{"formula": "SrCoO₂Br", "sg": "Cmcm", "xc": "DFT-HSE06", "calculated E_g^dir [eV]": 3.53}
{"formula": "C₁₂H₈F₃N₃O", "sg": "P1̄", "xc": "DFT-HSE06", "calculated E_g^dir [eV]": 3.39, "calculated band gap with SOC [eV]": 3.35}
{"formula": "Ba₂CaPuO₆", "sg": "C2/m", "xc": "DFT-HSE06", "calculated E_g^dir [eV]": 2.74}
{"formula": "TlAsO₃", "sg": "P3̄1c", "xc": "DFT-HSE06", "calculated E_g^dir [eV]": 3.48, "calculated band gap with SOC [eV]": 2.82, "calculated min. direct gap (incl. SOC) [eV]": 3.32}
{"formula": "YAgMgTe₃", "sg": "P2₁/m", "xc": "r2SCAN+rVV10", "calculated E_g^dir [eV]": 0.83, "calculated band gap with SOC [eV]": 0.58}
{"formula": "WMoTe₄", "sg": "P6̄m2", "xc": "DFT-HSE06", "calculated E_g^dir [eV]": 1.28, "calculated band gap with SOC [eV]": 0.85, "calculated min. direct gap (incl. SOC) [eV]": 0.92}
{"formula": "Rb₂LiCrCl₆", "sg": "P3̄m1", "xc": "r2SCAN+U+rVV10", "calculated E_g^dir [eV]": 3.07}
{"formula": "GeB4O7", "sg": "Pmn21", "xc": "DFT-HSE06", "calculated E_g^dir [eV]": 6.26, "calculated band gap with SOC [eV]": 5.60}
{"formula": "Mn2O(PO4)", "sg": "P-1", "xc": "r2SCAN+U", "calculated E_g^dir [eV]": 0.63}
{"formula": "Rb₂CdP₂S₆", "sg": "P2₁/c", "xc": "r2SCAN+rVV10", "calculated E_g^dir [eV]": 3.27}
{"formula": "C15H14Cl2FNO3", "sg": "P-1", "xc": "DFT-HSE06", "calculated E_g^dir [eV]": 4.33, "calculated band gap with SOC [eV]": 4.28}
{"formula": "cryolite-type Na3CuF6", "sg": "P21/c", "xc": "DFT-HSE06", "calculated E_g^dir [eV]": 4.45}
{"formula": "LiTlNpF₆", "sg": "P3̄1c", "xc": "DFT-r2SCAN", "calculated E_g^dir [eV]": 2.04, "calculated band gap with SOC [eV]": 1.91}
{"formula": "lithium beryllium silicate (Li₂BeSiO₄)", "sg": "Pc", "xc": "GW (G0W0 from r2SCAN)", "calculated E_g^dir [eV]": 10.08, "quasiparticle residue at the top of the valence band": 0.82, "quasiparticle weight at the conduction band minimum": 0.87}
{"formula": "RbNaMgP2O7", "sg": "Pna21", "xc": "DFT-HSE06", "calculated E_g^dir [eV]": 6.17, "calculated band gap with SOC [eV]": 6.17}
{"formula": "Ra₂OsO₅(OH)", "sg": "Cm", "xc": "DFT-HSE06", "calculated E_g^dir [eV]": 1.45}